First-principles data

With PBEsol+D3(BJ), we obtain for AuMgRbTe$_2$ (space group I$\bar{4}$m2) (remark: without LO-TO splitting) a highest Γ-point phonon frequency of 275 cm-1.
With MACE-MPA-0 (machine-learned potential), we obtain for BiAuNi$_2$ (space group F$\bar{4}$3m) (remark: without LO-TO splitting) a highest Γ-point phonon frequency of 118 cm-1.
With EAM (force field), we obtain for Ni$_2$Co$_3$Fe (space group Amm2) (remark: without LO-TO splitting) a highest Γ-point phonon frequency of 311 cm-1.
With MACE-MPA-0 (machine-learned potential), we obtain for ordered Hg$_{0.25}$Zn$_{0.75}$S$_{0.875}$Se$_{0.125}$ (space group P3m1) (remark: without LO-TO splitting) a highest Γ-point phonon frequency of 310 cm-1.